Simulation summary

formula & symmetry & case & functional & remark & result & measured \\
\hline
LiPd7 & Fm-3m & - & PBE & - & net spin moment 0.00 Bohr magnetons per atom & - \\
MgSO4 & I41/amd & - & r²SCAN & - & calculated min. direct gap 6.75 eV & - \\
LaFeNi8Si4 & I4/mcm & - & r²SCAN & the magnetic order is undecided & net spin moment 0.18 Bohr magnetons per atom & - \\
Al1 Ge1 V6 & Pm3̄, cubic & - & r²SCAN & - & net spin moment 0.30 Bohr magnetons per atom & - \\
stibnite Sb₂S₃ & Pnma, orthorhombic & - & r2SCAN+rVV10 & - & energy release (−ΔE) on reactive uptake of O₂ 3.92 eV per molecule; first-step gravimetric O₂ capacity 23.5 % & - \\
Cu2 Ge2 La1 Y1 & P3̄m1, trigonal & element: H & r²SCAN & - & mean hydrogen binding energy in the H-filled host 0.32 eV & - \\
wurtzite BeO & P63mc & - & r²SCAN & - & incompressibility 225 GPa & bulk modulus = 220 GPa \\
Be11 C4 N2 & C2/m, monoclinic & - & diffusion Monte Carlo on cohesion (with LDA's fixed nodes) & - & cohesive energy E_coh from diffusion quantum Monte Carlo 5.07 eV atom⁻¹ & - \\
Ni2 Sc1 Si2 & I4/mmm, tetragonal & - & PBE & - & density 5.18 g/cm^3; E_compound − E_competing phases -36 meV atom⁻¹; cohesive energy 5.34 eV atom⁻¹; electronic density of states at the Fermi level N(EF) 0.71 per eV per atom & - \\
Ir2 S4 Sr1 & Fd3̄m, cubic & - & r²SCAN & - & E_form -0.86 eV atom⁻¹ & - \\
Na2NiTiO4 & P2/m & - & r²SCAN & - & density 4.33 g/cm^3; E_compound − E_competing phases 10 meV atom⁻¹; cohesive energy 5.13 eV atom⁻¹ & Na2NiTiO4 (NaFeO2 type, R-3m): density = 4.29 g/cm³ (X-ray density) \\
Cl1 H3 Si1 & Cmc2₁, orthorhombic & - & r2SCAN+D4 & - & E_latt 31.8 kJ mol⁻¹ & - \\